Computed values

At the MS1 level, W at the Pd position in palladium ditelluride (PdTe2) in No. 164 (1/9 substitution) (remark: doubtful: a missing or small moment may come from starting with too little spin, or none) shows a DOS within ~0.4 eV of E_F of 0.545 states/eV per atom.

At the DFT (PBEsol) level, a neutral missing Cd atom (site 5 of 5) in ordered CdS0.8Se0.2 in No. 8 (supercell size: 30 atoms) (remark: doubtful: the moment doesn't fit the electron count, so bands are partly filled on this k-mesh) shows a total magnetic moment per cell of 0.863 μB and a maximum spin magnetic moment on a single atom of 0.102 μB.

According to r²SCAN+D3(BJ), Sb at the S position (site 2 of 4) in TaNbW2S8 in No. 187 (1/24 substitution) has a DOS within ~0.4 eV of E_F of 0.493 states/eV per atom.

At the DFT (r2SCAN) level, the neutral Ba self-interstitial in Ba2Pt6AlP in No. 166 (supercell size: 30 atoms, reference: pure elements) shows an E_f of 2.78 eV.

At the DFT (PBEsol) level, the (110) surface of DyS in Fm-3m (3.9 Å film) (remark: not the ground state) shows a DOS within ~0.2 eV of E_F of 3.253 states/eV per atom, a DOS spin polarization near E_F of -86.49 % and a maximum spin magnetic moment on a single atom of 4.434 μB.

At the B1WC level, Ag5Hg4P8Cl5 in No. 12 shows a calculated largest spacing between adjacent energy levels near the Fermi level of 2.205 eV and a calculated HOMO-LUMO energy gap ΔE_HL of 2.205 eV.

At the DFT (PBEsol) level, MnCo3Al4 (110) in No. 123 (4.0 Å slab) shows a net magnetic moment μ of 0.46 Bohr magnetons per atom.

According to DFT (r2SCAN), MnRhCoGa (110) in No. 216 (6.2 Å slab) has a calculated energy gap of 0.00 eV.

According to DFT (PBEsol), MgCdZn2SeS3 in No. 8 has a hole effective mass (harmonic mean over directions) of 0.452 mₑ and a mixing enthalpy with respect to R3m MgCdZn2S4 and R3m MgCdZn2Se4 of 20.35 meV atom⁻¹.

At the r²SCAN+D3(BJ) level, Nb at the Ti position in BaSrTiSe4 in No. 11 (1/4 substitution) shows an energy of substitution of 1.99 eV.

At the hybrid DFT (HSE06) level, a neutral Nb vacancy (site 2 of 2) in Ca2Nb3O8 in C2/m (26-atom cell, from the pure elements) (remark: doubtful: it includes the strain energy of another functional's geometry) shows an E_f of 0.03 eV.

According to PET-OMat-S+D3(BJ) (machine-learned potential), WMoS2Se2 in No. 26 has a formation enthalpy of -0.80 eV/atom.

At the optPBE-vdW level, Cu at the Ta position in tantalum monoarsenide (TaAs) in No. 109 (1/18 substitution) shows an energy of substitution of 2.69 eV.

According to hybrid DFT (HSE06), W4NiIr5Co6 in No. 1 (close dopant pair) (remark: doubtful: it includes the strain energy of another functional's geometry) has an energy change ΔE on forming the pair from isolated defects of 0.149 eV.

At the hybrid DFT (HSE06) level, Mn substituting for Ni in PdNiGe in P4/nmm (1 in 8) shows a DOS within ~0.4 eV of E_F of 0.247 states/eV per atom, a DOS spin polarization near E_F of -29.11 %, a total magnetic moment per cell of 3.237 μB and a maximum spin magnetic moment on a single atom of 3.890 μB.

At the HISS level, Ga at the W position in a sheet of WSeTe (25% Ga doping) (remark: doubtful) shows a work function of 5.55 eV.

According to HISS, the (001) facet of elemental rubidium (Rb) in No. 139 (21.3 Å slab) has a calculated energy gap of 0.00 eV. In experiments on bulk Rb (phase not stated), the band gap is 0 eV (a metal, no gap).

At the AM05 level, a neutral F interstitial in CaAgF4 in C2/c (24-atom cell) (remark: doubtful) shows a total magnetic moment per cell of 0.006 μB and a maximum spin magnetic moment on a single atom of 0.002 μB.

According to DFT (r2SCAN), the (0001) surface of MgPd6Ga8 in R-3 (10.3 Å film) has a work function of 4.52 eV.

According to HSEsol, Cl at the S position (3-fold site) in a sheet of zirconium trisulphide (ZrS3) (8.33% Cl doping) has a calculated HOMO-LUMO energy gap ΔE_HL of 0.000 eV.

At the PET-MAD-S 1.6 (machine-learned potential) level, In3Te (11-20) in No. 166 (6.2 Å slab) shows a surface formation energy of 0.32 J/m².

At the DFT (PBEsol) level, Sc substituting for Zr in Ba3Zr2PbO9 in P-3m1 (1 in 6) shows a total magnetic moment per cell of 0.996 μB and a maximum spin magnetic moment on a single atom of 0.065 μB.

According to DFT (LDA), a neutral missing Y atom in YSc3Ni4 in No. 166 (supercell size: 32 atoms, reference: pure elements) (remark: doubtful: it includes the strain energy of another functional's geometry) has an E_f of 3.59 eV.

According to vdW-DF2, Cl at the C position (site 2 of 2) in Ta5Ga2C3 in No. 166 (11.1% Cl doping) has a DOS within ~0.4 eV of E_F of 0.409 states/eV per atom.

At the SevenNet-0 (machine-learned potential) level, Br at the Se position (site 3 of 3) in Cd2Hg3Se3Te2 in No. 8 (1/9 substitution) shows an energy of substitution of -0.69 eV.

At the DFT (r2SCAN) level, Hf at the Sc position (14-fold site) in Sc3GeN in No. 63 (1/18 substitution) shows an a-axis length of 3.368 angstrom, a b of 11.43 angstrom, a lattice parameter c of 8.665 angstrom, an average distance from the dopant site to its 2 nearest neighbors of 2.219 angstrom and a relative change in volume per atom of -0.324 %.

According to WC, Ga2AlAsSe3 (010) in No. 8 (7.7 Å slab) (remark: doubtful: the cells may differ in a second way, such as a distortion that only some of them made, so their differences needn't come from the stated change) has a calculated energy gap of 1.71 eV.

According to hybrid DFT (HSE06), elpasolite K2NaFeF6 has a calculated largest spacing between adjacent energy levels near the Fermi level of 5.266 eV, a calculated HOMO-LUMO energy gap ΔE_HL of 5.266 eV and a maximum spin magnetic moment on a single atom of 4.107 μB.

According to HSE12s, D024 TiPt3 in No. 194 (remark: doubtful: the average over energy may be far from the value at the Fermi level itself, and can even change the other way) has a DOS within ~0.4 eV of E_F of 0.246 states/eV per atom.

According to DFT (r2SCAN), As at the S position (site 1 of 2) in Zn3S2Te in No. 9 (1/12 substitution) (remark: doubtful: the moment doesn't fit the electron count, so bands are partly filled on this k-mesh) has a total magnetic moment per cell of 0.889 μB and a maximum spin magnetic moment on a single atom of 0.187 μB.

According to HISS, Ga3Al2P4Sb (11-20) in No. 160 (3.9 Å slab) has a calculated lowest direct band-gap energy E_dir of 2.829 eV.

According to PBEsol+DMFT, an isolated sheet of titanium(II) telluride (TiTe) in No. 129 (layer number N = 1) has a largest paramagnetic-state d-shell local moment at long times of 0.228 μB, a largest instantaneous d-shell magnetic moment of 1.652 μB and a mass enhancement m*/m of 1.245.